Computed values

Calculations on Ni(SCN)2 (nickel(II) thiocyanate) (C2/m, No. 12) with r²SCAN+rVV10 yield an average net Bader charge per Ni atom of 1.08 e, an average net Bader charge per C atom of 0.62 e, an average net Bader charge per N atom of -1.39 e and an average net Bader charge per S atom of 0.23 e. Calculations on Sr2Ag3InAl4 (P-4m2, No. 115) with r2SCAN yield an average net Bader charge per Sr atom of 1.37 e, an average net Bader charge per Ag atom of -1.62 e, an average net Bader charge per In atom of -0.76 e and an average net Bader charge per Al atom of 0.72 e. With r²SCAN+U, we obtain for Sc2GaVO6 (R3, No. 146) an average net Bader charge per Sc atom of 2.10 e, an average net Bader charge per Ga atom of 1.98 e, an average net Bader charge per V atom of 1.95 e and an average net Bader charge per O atom of -1.36 e. With r2SCAN, we obtain for BaCaSi2 (Pmc21, No. 26) an average net Bader charge per Ba atom of 1.09 e, an average net Bader charge per Ca atom of 1.34 e and an average net Bader charge per Si atom of -1.21 e.